Computed values

single Pb atom on freestanding 1H-MoSe₂ monolayer with an Se divacancy formed by removing the top and bottom Se atoms of one column, where it lands by r2SCAN+rVV10 -> Bader charge on the Pb atom 0.52 e, Hirshfeld atomic spin moment, Pb 0.00 μB, total spin moment of the cell 0.0 μB, closest Pb–Mo distance 3.02 Å